Calculated properties

Task: estimate the rSCAN result for 3R-NbSe2 (R3m).
Answer: density of states within about 0.2 eV of the Fermi level 0.845 states/eV per atom and mean Fermi velocity 2.624 10⁵ m/s

Q: What does LAK give for Ru3Ta (Pm-3m, cubic)?
A: The density of states within about 0.2 eV of the Fermi level is 1.099 states/eV per atom and the mean Fermi velocity is 4.848 10⁵ m/s.

Q: What does rVV10 give for FeCd2ClBr5 (P3m1, trigonal)?
A: The density of states within about 0.2 eV of the Fermi level is 0.401 states/eV per atom, the spin polarisation near the Fermi level is -100 % and the largest spin moment on one atom is 3.491 μB.

Q: What does LDA (VWN) give for Cu (Fm-3m)?
A: The density of states within about 0.2 eV of the Fermi level is 0.296 states/eV per atom and the mean Fermi velocity is 11.00 10⁵ m/s.

Task: estimate the DFT-PBEsol result for InBAs2 (P3m1, trigonal) (using the InBP2 cell parameters).
Answer: density of states within about 0.2 eV of the Fermi level 0.217 states/eV per atom and mean Fermi velocity 4.840 10⁵ m/s

Q: What does AM05 give for Ni2Ru3CoSi3 (I-4m2, tetragonal)?
A: The density of states within about 0.2 eV of the Fermi level is 1.168 states/eV per atom, the spin polarisation near the Fermi level is -16.79 % and the largest spin moment on one atom is 0.767 μB.

Task: estimate the AM05 result for BiGaFe3Mn3 (P-6m2, hexagonal) (ε_[0001] = -1%, uniaxial).
Answer: density of states within about 0.2 eV of the Fermi level 0.915 states/eV per atom, spin polarisation near the Fermi level 10.99 % and largest spin moment on one atom 2.155 μB

Task: estimate the optB88-vdW result for Mo2WC3 (P-6m2, hexagonal) (ε_[1-100] = +2%, uniaxial).
Answer: density of states within about 0.2 eV of the Fermi level 0.205 states/eV per atom

Q: What does DFT-PBEsol give for AuAg2AsCl6 (Fm-3m, cubic)?
A: The density of states within about 0.2 eV of the Fermi level is 0.158 states/eV per atom.

Task: estimate the PW91 result for BaAs2 (P6/mmm, hexagonal).
Answer: density of states within about 0.2 eV of the Fermi level 0.491 states/eV per atom

Q: What does WC give for GaRePt2 (Fm-3m, cubic)?
A: The density of states within about 0.2 eV of the Fermi level is 1.155 states/eV per atom and the mean Fermi velocity is 2.878 10⁵ m/s.

Q: What does WC give for Cs2BaZrS4 (P-3m1)?
A: The density of states within about 0.2 eV of the Fermi level is 1.027 states/eV per atom.

Task: estimate the DFT-PBEsol result for In3NPAs (P3m1).
Answer: density of states within about 0.2 eV of the Fermi level 0.123 states/eV per atom

Q: What does WC give for W3TaCN3 (P3m1, trigonal)?
A: The density of states within about 0.2 eV of the Fermi level is 0.378 states/eV per atom.

Task: estimate the rVV10 result for Mn2SbPSe6 (R3) (-2.4% biaxial strain in the (0001) plane).
Answer: density of states within about 0.2 eV of the Fermi level 0.395 states/eV per atom, spin polarisation near the Fermi level 62.20 %, largest spin moment on one atom 3.643 μB, energy relative to the unstrained cell 6.017 meV/atom and mean in-plane stress, positive in tension -1.328 GPa

Q: What does DFT-PBEsol give for PdFe7 (Cmmm, orthorhombic) (+2% axial strain along [100] at fixed cross-section)?
A: The density of states within about 0.2 eV of the Fermi level is 0.926 states/eV per atom, the spin polarisation near the Fermi level is -12.45 % and the largest spin moment on one atom is 2.724 μB.

Task: estimate the DFT-PBEsol result for Co7Fe (P4/mmm, tetragonal).
Answer: density of states within about 0.2 eV of the Fermi level 1.025 states/eV per atom, spin polarisation near the Fermi level -70.38 % and largest spin moment on one atom 2.668 μB

Task: estimate the DFT-PBE result for CdSnSeTe (P4mm, tetragonal) (remark: doubtful).
Answer: density of states within about 0.2 eV of the Fermi level 0.208 states/eV per atom and mean Fermi velocity 5.536 10⁵ m/s

Q: What does r2SCAN+rVV10 give for GaV2N MAX phase (ε_[0001] = -1%, uniaxial)?
A: The density of states within about 0.2 eV of the Fermi level is 0.714 states/eV per atom.

Task: estimate the DFT-PBEsol result for ordered Hf0.2Zr0.4Ti0.4N (R-3m, rhombohedral) (ε_[0001] = -2%, uniaxial).
Answer: density of states within about 0.2 eV of the Fermi level 0.349 states/eV per atom, energy relative to the unstrained cell 4.847 meV/atom and uniaxial stress, positive in tension -6.875 GPa

Q: What does DFT-PBE give for InZrBaSi2 (Cmmm, orthorhombic)?
A: The density of states within about 0.2 eV of the Fermi level is 0.405 states/eV per atom.

Task: estimate the LAK result for CrTi4C5 (R-3m, rhombohedral) (-1% (0001) biaxial strain).
Answer: density of states within about 0.2 eV of the Fermi level 0.240 states/eV per atom, spin polarisation near the Fermi level 49.44 % and largest spin moment on one atom 2.052 μB

Task: estimate the DFT (LDA) result for ordered PtGe0.5Si0.5 (Pmc21, orthorhombic).
Answer: density of states within about 0.2 eV of the Fermi level 0.234 states/eV per atom

Q: What does DFT-PBE give for ordered Hf0.5Ti0.5N (C2/m, monoclinic) (+2.4% (001) biaxial strain)?
A: The density of states within about 0.2 eV of the Fermi level is 0.452 states/eV per atom, the energy relative to the unstrained cell is 19.41 meV/atom and the mean in-plane stress, positive in tension is 11.54 GPa.

Q: What does revPBE give for TaCrC2 (P4/mmm, tetragonal)?
A: The density of states within about 0.2 eV of the Fermi level is 0.407 states/eV per atom, the mean Fermi velocity is 3.783 10⁵ m/s, the spin polarisation near the Fermi level is 41.78 % and the largest spin moment on one atom is 2.398 μB.

Q: What does r2SCAN+D3(BJ) give for Pb4C3Ge (P-4m2, tetragonal) (-1% (001) biaxial strain)?
A: The density of states within about 0.2 eV of the Fermi level is 0.157 states/eV per atom.

Task: estimate the DFT-PBEsol result for ordered Zr0.5Ti0.5Si (P21/m, monoclinic) (-0.5% (010) biaxial strain).
Answer: density of states within about 0.2 eV of the Fermi level 0.297 states/eV per atom

Task: estimate the PW91 result for Al2CuRuNi2 (P-4m2, tetragonal).
Answer: density of states within about 0.2 eV of the Fermi level 0.824 states/eV per atom

Task: estimate the DFT-PBE result for Sn2CuAg5 (Pm, monoclinic) (+1% (001) biaxial strain) (remark: doubtful: the k-mesh, or the interpolation on it, may be too coarse).
Answer: density of states within about 0.2 eV of the Fermi level 0.281 states/eV per atom

Q: What does DFT (LDA) give for Ga2Sb3N4As (Imm2, orthorhombic) (using the Ga2Al3N4As cell parameters) (remark: doubtful)?
A: The density of states within about 0.2 eV of the Fermi level is 0.312 states/eV per atom.

Q: What does DFT-PBE give for Co4MoTi (F-43m, cubic)?
A: The density of states within about 0.2 eV of the Fermi level is 1.731 states/eV per atom.

Q: What does DFT-PBEsol give for Co6TaTi (P4/mmm, tetragonal) (+1.5% (100) biaxial strain)?
A: The density of states within about 0.2 eV of the Fermi level is 1.120 states/eV per atom, the spin polarisation near the Fermi level is -66.16 % and the largest spin moment on one atom is 0.999 μB.